Simulation summary

r²SCAN gives an In atom (bonded to 5 O; 2.64 Å from the defect) at an O vacancy holding one H (charge +1; as H on metal; the missing O was bonded to 2 In and 2 Zn; nearest metals Zn at 1.8 Å, Zn at 1.8 Å, In at 2.6 Å, In at 2.7 Å and Ga at 2.8 Å) in a-InGaZnO4 model prepared by cooling at 270 K/ps (remark: not checked against measurements; a learned potential made the glass; without the cell's charged background, about 0.2 eV higher per unit of positive charge; with the core hole its sign may differ) an initial-state In 1s core-level binding energy shift relative to the In average in the defect-free film of 0.43 eV and an initial-state indium 1s core-electron binding energy minus that of the same atom without the defect of 0.49 eV.
r²SCAN gives an In atom (bonded to 6 O; 3.58 Å from the defect) at interstitial H (charge -1; as a hydroxyl; nearest metals In at 2.6 Å, Ga at 2.8 Å, Ga at 2.8 Å, In at 2.9 Å and Ga at 3.0 Å) in amorphous In-Ga oxide (In:Ga = 3:1) (remark: not checked against measurements; a learned potential made the glass; it may ionize in a larger cell; metals trap two of the electrons, and in HSE06 such forms are almost never as stable as charge +1; without the cell's charged background, about 0.2 eV higher per unit of positive charge; with the core hole its sign may differ) an initial-state In 1s core-level binding energy shift relative to the In average in the defect-free film of 0.40 eV and an initial-state indium 1s core-electron binding energy minus that of the same atom without the defect of 0.14 eV.
r²SCAN gives an In atom (bonded to 6 O; 2.62 Å from the defect) at interstitial H (charge -1; as a hydroxyl; nearest metals Zn at 2.3 Å, In at 2.5 Å, In at 2.6 Å, In at 2.6 Å and In at 2.8 Å) in amorphous indium gallium zinc oxide with an atomic ratio of In:Ga:Zn = 4:1:1 (remark: not checked against measurements; a learned potential made the glass; it may ionize in a larger cell; metals trap two of the electrons, and in HSE06 such forms are almost never as stable as charge +1; without the cell's charged background, about 0.2 eV higher per unit of positive charge; with the core hole its sign may differ) an initial-state In 1s core-level binding energy shift relative to the In average in the defect-free film of -0.43 eV and an initial-state indium 1s core-electron binding energy minus that of the same atom without the defect of 0.37 eV.
r²SCAN gives an In atom (neighbours O at 2.08, 2.12, 2.14, 2.18, 2.38 and 2.49 Å; nearest metal Ga at 3.06 Å; 2.59 Å from the defect) at interstitial H (charge +1; as a hydroxyl; nearest metals Zn at 2.6 Å, In at 2.6 Å, In at 2.6 Å, Zn at 3.0 Å and Ga at 3.0 Å) in amorphous indium gallium zinc oxide with an atomic ratio of In:Ga:Zn = 2:1:1 (remark: not checked against measurements; a learned potential made the glass; without the cell's charged background, about 0.2 eV higher per unit of positive charge; with the core hole its sign may differ) an initial-state In 1s core-level binding energy shift relative to the In average in the defect-free film of -0.02 eV and an initial-state indium 1s core-electron binding energy minus that of the same atom without the defect of 0.40 eV.
r²SCAN gives an In atom (bonded to 4 O and 1 H; to 5 O without the defect; 1.95 Å from the defect) at an O vacancy holding two H (charge 0; as two H on metals; the missing O was bonded to 3 In; nearest metals In at 1.7 Å, In at 2.3 Å, In at 2.3 Å, In at 3.1 Å and In at 3.6 Å) in amorphous indium gallium zinc oxide with an atomic ratio of In:Ga:Zn = 10:1:1 (remark: not checked against measurements; a learned potential made the glass; with the core hole its sign may differ) an initial-state In 1s core-level binding energy shift relative to the In average in the defect-free film of 0.24 eV and an initial-state indium 1s core-electron binding energy minus that of the same atom without the defect of 0.41 eV.
r²SCAN gives an In atom (bonded to 5 O; 2.54 Å from the defect) at an O vacancy holding two H (charge +2; as one H on metal and a hydroxyl; the missing O was bonded to 3 In and 1 Zn; nearest metals Zn at 2.1 Å, In at 2.1 Å, In at 2.2 Å, In at 2.7 Å and Zn at 2.8 Å) in non-crystalline In-Zn oxide of metal composition In:Zn = 1:3 (remark: not checked against measurements; a learned potential made the glass; without the cell's charged background, about 0.2 eV higher per unit of positive charge; with the core hole its sign may differ) an initial-state In 1s core-level binding energy shift relative to the In average in the defect-free film of 0.20 eV and an initial-state indium 1s core-electron binding energy minus that of the same atom without the defect of 0.06 eV.
r²SCAN predicts that an In atom (bonded to 4 O and 1 H; to 5 O without the defect; 2.05 Å from the defect) at an O vacancy holding one H (charge -1; as H on metal; the missing O was bonded to 2 In, 1 Ga and 1 Zn; nearest metals In at 2.1 Å, Zn at 2.1 Å, Ga at 2.1 Å, In at 2.2 Å and Zn at 3.3 Å) in amorphous indium gallium zinc oxide with an atomic ratio of In:Ga:Zn = 2:1:3 (remark: not checked against measurements; a learned potential made the glass; metals trap two of the electrons, and in HSE06 such forms are almost never as stable as charge +1; includes a lasting rearrangement of the glass; without the cell's charged background, about 0.2 eV higher per unit of positive charge; with the core hole its sign may differ) has an initial-state In 1s core-level binding energy shift relative to the In average in the defect-free film of 0.38 eV and an initial-state indium 1s core-electron binding energy minus that of the same atom without the defect of 0.07 eV.
r²SCAN predicts that an In atom (bonded to 6 O; 3.21 Å from the defect) at interstitial H (charge -1; as H on metal; nearest metals Zn at 1.7 Å, In at 2.0 Å, Zn at 2.4 Å, Ga at 3.2 Å and In at 3.2 Å) in amorphous In-Ga-Zn oxide (In:Ga:Zn = 4:2:3) (remark: not checked against measurements; a learned potential made the glass; usually not the lowest form at this charge; without the cell's charged background, about 0.2 eV higher per unit of positive charge; with the core hole its sign may differ) has an initial-state In 1s core-level binding energy shift relative to the In average in the defect-free film of -0.11 eV and an initial-state indium 1s core-electron binding energy minus that of the same atom without the defect of -0.25 eV.
r²SCAN predicts that an In atom (bonded to 5 O and 1 H; to 6 O without the defect; 2.32 Å from the defect) at an O vacancy holding one H (charge -1; as H on metal; the missing O was bonded to 3 In and 1 Ga; nearest metals Ga at 1.7 Å, In at 2.4 Å, In at 2.6 Å, In at 2.9 Å and In at 3.4 Å) in amorphous indium gallium zinc oxide with an atomic ratio of In:Ga:Zn = 3:1:1 (remark: not checked against measurements; a learned potential made the glass; it may ionize in a larger cell; metals trap two of the electrons, and in HSE06 such forms are almost never as stable as charge +1; includes a lasting rearrangement of the glass; without the cell's charged background, about 0.2 eV higher per unit of positive charge; with the core hole its sign may differ) has an initial-state In 1s core-level binding energy shift relative to the In average in the defect-free film of -0.61 eV and an initial-state indium 1s core-electron binding energy minus that of the same atom without the defect of -0.33 eV.
r²SCAN gives an In atom (bonded to 4 O; to 5 O without the defect; 2.40 Å from the defect) at an O vacancy holding one H (charge +1; as H on metal; the missing O was bonded to 1 In, 1 Ga and 1 Zn; nearest metals Ga at 1.6 Å, Zn at 2.0 Å, In at 2.4 Å, Zn at 3.5 Å and Zn at 3.7 Å) in amorphous indium gallium zinc oxide with an atomic ratio of In:Ga:Zn = 2:1:2 (remark: not checked against measurements; a learned potential made the glass; without the cell's charged background, about 0.2 eV higher per unit of positive charge; with the core hole its sign may differ) an initial-state In 1s core-level binding energy shift relative to the In average in the defect-free film of 0.29 eV and an initial-state indium 1s core-electron binding energy minus that of the same atom without the defect of 0.55 eV.
r²SCAN gives an In atom (bonded to 6 O; 3.53 Å from the defect) at an O vacancy (charge 0; the missing O was bonded to 3 In and 1 Zn; nearest metals In at 1.7 Å, In at 1.9 Å, Zn at 2.2 Å, In at 2.7 Å and In at 3.5 Å) in amorphous indium gallium zinc oxide with an atomic ratio of In:Ga:Zn = 5:1:3 (remark: not checked against measurements; a learned potential made the glass; with the core hole its sign may differ) an initial-state In 1s core-level binding energy shift relative to the In average in the defect-free film of -0.01 eV and an initial-state indium 1s core-electron binding energy minus that of the same atom without the defect of 0.02 eV.
r²SCAN gives an In atom (with a share of the trapped electrons; neighbours O at 2.14, 2.16, 2.21 and 2.21 Å; H at 2.37 Å; nearest metal In at 3.00 Å; 2.37 Å from the defect) at an O vacancy holding one H (charge -1; as H on metal; the missing O was bonded to 2 In and 2 Zn; nearest metals Zn at 1.9 Å, Zn at 2.0 Å, In at 2.2 Å, In at 2.4 Å and Zn at 3.3 Å) in non-crystalline In-Zn oxide of metal composition In:Zn = 1:2 (remark: not checked against measurements; a learned potential made the glass; it may ionize in a larger cell; metals trap two of the electrons, and in HSE06 such forms are almost never as stable as charge +1; without the cell's charged background, about 0.2 eV higher per unit of positive charge; with the core hole its sign may differ) an initial-state In 1s core-level binding energy shift relative to the In average in the defect-free film of 0.41 eV and an initial-state indium 1s core-electron binding energy minus that of the same atom without the defect of 0.71 eV.
r²SCAN predicts that an In atom (bonded to 4 O; 2.52 Å from the defect) at interstitial H (charge -1; as H on metal; nearest metals Ga at 1.6 Å, In at 2.5 Å, Zn at 3.3 Å, Zn at 3.3 Å and In at 3.3 Å) in amorphous indium gallium zinc oxide with an atomic ratio of In:Ga:Zn = 2:2:1 (remark: not checked against measurements; a learned potential made the glass; usually not the lowest form at this charge; without the cell's charged background, about 0.2 eV higher per unit of positive charge; with the core hole its sign may differ) has an initial-state In 1s core-level binding energy shift relative to the In average in the defect-free film of -0.07 eV and an initial-state indium 1s core-electron binding energy minus that of the same atom without the defect of 0.04 eV.
r²SCAN predicts that an In atom (bonded to 4 O; to 5 O without the defect; 2.98 Å from the defect) at an O vacancy (charge 0; the missing O was bonded to 2 In, 1 Ga and 1 Zn; nearest metals Zn at 1.7 Å, Ga at 1.7 Å, In at 2.6 Å, In at 3.0 Å and In at 3.7 Å) in amorphous indium gallium zinc oxide with an atomic ratio of In:Ga:Zn = 3:2:1 (remark: not checked against measurements; a learned potential made the glass; with the core hole its sign may differ) has an initial-state In 1s core-level binding energy shift relative to the In average in the defect-free film of 0.02 eV and an initial-state indium 1s core-electron binding energy minus that of the same atom without the defect of -0.09 eV.
r²SCAN predicts that an In atom (neighbours O at 2.13, 2.19, 2.23, 2.26 and 2.32 Å; H at 1.87 Å; nearest metal In at 3.29 Å; 1.87 Å from the defect) at interstitial H (charge -1; as H on metal; nearest metals In at 1.9 Å, In at 1.9 Å, In at 2.8 Å, Zn at 3.0 Å and Zn at 3.2 Å) in amorphous indium gallium zinc oxide with an atomic ratio of In:Ga:Zn = 5:1:6 (remark: not checked against measurements; a learned potential made the glass; usually not the lowest form at this charge; without the cell's charged background, about 0.2 eV higher per unit of positive charge; with the core hole its sign may differ) has an initial-state In 1s core-level binding energy shift relative to the In average in the defect-free film of 0.38 eV and an initial-state indium 1s core-electron binding energy minus that of the same atom without the defect of 0.22 eV.
r²SCAN predicts that an In atom (bonded to 6 O; 3.40 Å from the defect) at interstitial H (charge -1; as H on metal; nearest metals In at 1.8 Å, In at 2.0 Å, In at 3.1 Å, In at 3.4 Å and In at 3.4 Å) in In2O3 in the amorphous state (remark: not checked against measurements; a learned potential made the glass; usually not the lowest form at this charge; includes a lasting rearrangement of the glass; without the cell's charged background, about 0.2 eV higher per unit of positive charge; with the core hole its sign may differ) has an initial-state In 1s core-level binding energy shift relative to the In average in the defect-free film of -0.24 eV and an initial-state indium 1s core-electron binding energy minus that of the same atom without the defect of 0.04 eV.